DFT results

| crystal | symmetry | system | functional | result | lab value |
|---|---|---|---|---|---|
| full-Heusler MnCo$_2$Si | - | -1% (001) biaxial strain | LAK | density of states within about 0.2 eV of the Fermi level 0.264 states/eV per atom; mean Fermi velocity 6.071 10⁵ m/s; spin polarisation near the Fermi level 91.72 %; largest spin moment on one atom 3.195 μB | unstrained MnCo2Si (L21, Fm-3m): ordered moment = 3.6 μB (for Mn) |
| ScPtPdIn | F$\bar{4}$3m | - | HSE06 hybrid DFT | density of states within about 0.2 eV of the Fermi level 0.376 states/eV per atom; mean Fermi velocity 8.488 10⁵ m/s | - |
| NiBi$_2$ | C2/m | +1.6% axial strain in the [001] direction | DFT (PBEsol) | density of states within about 0.2 eV of the Fermi level 0.459 states/eV per atom; energy relative to the unstrained cell 1.241 meV/atom; uniaxial stress, positive in tension 1.041 GPa | - |
| Sc$_2$ZnAl$_3$ | Pmm2 | - | HSE06 hybrid DFT | density of states within about 0.2 eV of the Fermi level 0.339 states/eV per atom | - |
| Pd$_2$AuZn$_3$ | P4/mmm | +1% (001) biaxial strain | HSE06 hybrid DFT | density of states within about 0.2 eV of the Fermi level 0.221 states/eV per atom; energy relative to the unstrained cell 1.414 meV/atom; mean in-plane stress, positive in tension 1.086 GPa | - |
| PdIr$_2$Si$_2$ | P$\bar{3}$m1 | - | r2SCAN+rVV10 | density of states within about 0.2 eV of the Fermi level 0.528 states/eV per atom | - |
| Au2SiSb | R3m | on the lattice of Au2GaSb | HSE06 hybrid DFT | density of states within about 0.2 eV of the Fermi level 0.411 states/eV per atom; mean Fermi velocity 9.780 10⁵ m/s | - |
| YV2Ga2 | I4/mmm | at 10 GPa | r2SCAN meta-GGA | density of states within about 0.2 eV of the Fermi level 0.851 states/eV per atom | - |